Calculated properties

1. PtCu15 (P-6m2): SevenNet-0 (machine-learned potential) E_f 0.0 eV/atom